DFT results

We ran r²SCAN + T-matrix and Boltzmann transport on Si on Al's site in alpha-Al2O3 (R-3c) (charge -1, no free-carrier scattering, 1e20 defects/cm³) (remark: this method missed its lab check on dopants that give free carriers; the defect's scattering is probably a little low) and found that its κ_lat perpendicular to c at 300 K is 28.4 W/m-K and its c-axis lattice thermal conductivity κ_L at 300 K is 28.5 W/m-K. We ran HSE06 (partly with r²SCAN force constants) + T-matrix and Boltzmann transport on substitutional W on the C site in 3C-silicon carbide (F-43m) (q = +2, W relaxed off-site, no electron–phonon scattering, defect density 1e20 cm⁻³) (remark: the same calculation in r2SCAN missed its lab check on dopants that give free carriers; may not be converged in the phonon mesh; from a small supercell, whose images affect the defect strongly) and found that its phonon thermal conductivity at 300 K with the defect's mass mismatch but unchanged force constants is 171 W/m-K. We ran PBEsol (partly with r²SCAN force constants) + T-matrix and Boltzmann transport on substitutional Co on the In site in bixbyite indium oxide (Ia-3) (In site with S6 symmetry, neutral charge state) (remark: the same calculation in r2SCAN missed its lab check) and found that its κ_ph (T = 300 K, n_def = 1 × 10¹⁷ cm⁻³) is 12.8 W/m-K, its κ_ph (T = 300 K, n_def = 1 × 10¹⁸ cm⁻³) is 12.8 W/m-K, its κ_lat(300 K) at a defect concentration of 1×10¹⁹ cm⁻³ is 12.7 W/m-K, its lattice thermal conductivity (LTC) with 1 × 10^20 defects/cm^3 at T = 300 K is 12.1 W/m-K and its phonon heat conductivity for 1 × 10²¹ defects per cubic centimeter at 300 K is 9.18 W/m-K. When interstitial Li in beta-silicon nitride (defects of charge +1 at 1×10²⁰ cm⁻³, no scattering by free electrons or holes, mean over crystal directions) is calculated with PBEsol (partly with r²SCAN force constants) + T-matrix and Boltzmann transport (remark: the same calculation in r2SCAN missed its lab check on dopants that give free carriers; the defect's scattering is probably a little low; this method makes the pure crystal's conductivity far too high; rough, as an atom is too loosely held to be harmonic), the lattice thermal conductivity (T = 300 K, boundary mean free path Λ_b = 20 nm) is 21.8 W/m-K, the lattice thermal conductivity (T = 300 K, boundary mean free path Λ_b = 100 nm) is 52.1 W/m-K and the lattice thermal conductivity (T = 300 K, boundary mean free path Λ_b = 1000 nm) is 102 W/m-K. We ran r²SCAN + T-matrix and Boltzmann transport on substitutional In on the Sn site in rutile tin dioxide (P42/mnm) (1×10²⁰ cm⁻³ of defects in the -1 charge state, neglecting phonon-carrier scattering) (remark: this method missed its lab check on dopants that give free carriers; the defect's scattering is probably a little low) and found that its κ_lat perpendicular to c at 300 K is 38.2 W/m-K and its c-axis lattice thermal conductivity κ_L at 300 K is 55.9 W/m-K. We ran r²SCAN + T-matrix and Boltzmann transport on interstitial As in cubic diamond (carbon) (charge state +1, 2 unpaired electrons, free-carrier scattering neglected, defect concentration 1 × 10²⁰ cm⁻³) (remark: this method missed its lab check on dopants that give free carriers; leaves out scattering by the defect's spin or reorientation) and found that its lattice thermal conductivity at 300 K with defect scattering from force-constant changes only (defect mass neglected) is 495 W/m-K. When substitutional P on the Mg site in magnesium oxide (Fm-3m) (1×10²⁰ cm⁻³ of defects in the +3 charge state, neglecting phonon-carrier scattering) is calculated with PBEsol (partly with r²SCAN force constants) + T-matrix and Boltzmann transport (remark: the same calculation in r2SCAN missed its lab check on dopants that give free carriers), the phonon thermal conductivity at 300 K with the defect's mass mismatch but unchanged force constants is 53.3 W/m-K. When substitutional F on the As site in zinc blende gallium arsenide (F-43m) (uncharged, F shifted off its lattice site, akin to an interstitial next to a vacancy, 1E20 defects per cm³) is calculated with r²SCAN + T-matrix and Boltzmann transport (remark: this method missed its lab check), the lattice thermal conductivity (T = 300 K, boundary mean free path Λ_b = 20 nm) is 4.87 W/m-K, the lattice thermal conductivity (T = 300 K, boundary mean free path Λ_b = 100 nm) is 8.40 W/m-K and the lattice thermal conductivity (T = 300 K, boundary mean free path Λ_b = 1000 nm) is 13.4 W/m-K. When substitutional Zr on the Ga site in wurtzite gallium nitride (defects of charge +1 at 1×10²⁰ cm⁻³, no scattering by free electrons or holes, mean over crystal directions) is calculated with r²SCAN + T-matrix and Boltzmann transport (remark: this method missed its lab check on dopants that give free carriers; the defect's scattering is probably a little low), the phonon thermal conductivity at 300 K with defect-induced force-constant changes but no mass difference is 165 W/m-K. We ran HSE06 (partly with r²SCAN force constants) + T-matrix and Boltzmann transport on substitutional B on the Ga site in β-gallium oxide (C2/m) (1 × 10²⁰ neutral defects per cm³, boron relaxed away from the tetrahedral gallium site, mean over crystal directions) (remark: the same calculation in r2SCAN missed its lab check) and found that its lattice thermal conductivity (T = 300 K, boundary mean free path Λ_b = 20 nm) is 5.04 W/m-K, its lattice thermal conductivity (T = 300 K, boundary mean free path Λ_b = 100 nm) is 7.85 W/m-K and its lattice thermal conductivity (T = 300 K, boundary mean free path Λ_b = 1000 nm) is 11.6 W/m-K. We ran r²SCAN + T-matrix and Boltzmann transport on substitutional Ta on the B site in boron nitride (F-43m) (neutral defect with 2 unpaired electrons) (remark: this method missed its lab check; leaves out scattering by the defect's spin or reorientation) and found that its κ_ph (T = 300 K, n_def = 1 × 10¹⁷ cm⁻³) is 802 W/m-K, its κ_ph (T = 300 K, n_def = 1 × 10¹⁸ cm⁻³) is 758 W/m-K, its κ_lat(300 K) at a defect concentration of 1×10¹⁹ cm⁻³ is 605 W/m-K, its lattice thermal conductivity (LTC) with 1 × 10^20 defects/cm^3 at T = 300 K is 264 W/m-K and its phonon heat conductivity for 1 × 10²¹ defects per cubic centimeter at 300 K is 52.2 W/m-K. When substitutional Si on the Al site in 2H-aluminum nitride (defects of charge +1 at 1×10²⁰ cm⁻³, no scattering by free electrons or holes, mean over crystal directions) is calculated with r²SCAN + T-matrix and Boltzmann transport (remark: this method missed its lab check on dopants that give free carriers; the defect's scattering is probably a little low), the phonon thermal conductivity at 300 K with defect-induced force-constant changes but no mass difference is 306 W/m-K. We ran r²SCAN + T-matrix and Boltzmann transport on substitutional Sc on the In site in zinc blende indium phosphide (neutral charge state, defect density 1×10²⁰ cm⁻³) (remark: this method missed its lab check) and found that its lattice thermal conductivity (T = 300 K, boundary mean free path Λ_b = 20 nm) is 3.93 W/m-K, its lattice thermal conductivity (T = 300 K, boundary mean free path Λ_b = 100 nm) is 8.72 W/m-K and its lattice thermal conductivity (T = 300 K, boundary mean free path Λ_b = 1000 nm) is 17.1 W/m-K. When Sb on P's site in zinc-blende GaP (F-43m) (neutral) is calculated with r²SCAN + T-matrix and Boltzmann transport (remark: this method missed its lab check), the κ_ph (T = 300 K, n_def = 1 × 10¹⁷ cm⁻³) is 103 W/m-K, the κ_ph (T = 300 K, n_def = 1 × 10¹⁸ cm⁻³) is 98.2 W/m-K, the κ_lat(300 K) at a defect concentration of 1×10¹⁹ cm⁻³ is 75.0 W/m-K, the lattice thermal conductivity (LTC) with 1 × 10^20 defects/cm^3 at T = 300 K is 41.6 W/m-K and the phonon heat conductivity for 1 × 10²¹ defects per cubic centimeter at 300 K is 18.5 W/m-K. When oxygen vacancies in baddeleyite-type hafnium oxide (defect of charge +2 on a 3-coordinated O site, orientation average, excluding phonon scattering by free carriers) is calculated with HSE06 (partly with r²SCAN force constants) + T-matrix and Boltzmann transport (remark: the same calculation in r2SCAN missed its lab check on dopants that give free carriers; the defect's scattering is probably a little low; the host's anharmonic force constants fit less well than usual; a lower structure may have been missed; this charge state may not be the stable one), the κ_ph (T = 300 K, n_def = 1 × 10¹⁷ cm⁻³) is 13.1 W/m-K, the κ_ph (T = 300 K, n_def = 1 × 10¹⁸ cm⁻³) is 13.0 W/m-K, the κ_lat(300 K) at a defect concentration of 1×10¹⁹ cm⁻³ is 12.7 W/m-K, the lattice thermal conductivity (LTC) with 1 × 10^20 defects/cm^3 at T = 300 K is 10.7 W/m-K and the phonon heat conductivity for 1 × 10²¹ defects per cubic centimeter at 300 K is 5.90 W/m-K. We ran PBEsol (partly with r²SCAN force constants) + T-matrix and Boltzmann transport on substitutional Sn on the In site in zinc blende indium arsenide (1×10²⁰ cm⁻³ of defects in the +1 charge state, neglecting phonon-carrier scattering) (remark: the same calculation in r2SCAN missed its lab check on dopants that give free carriers; the defect's scattering is probably a little low; the host's gap nearly or wholly closes in this functional) and found that its phonon thermal conductivity at 300 K with defect-induced force-constant changes but no mass difference is 18.9 W/m-K.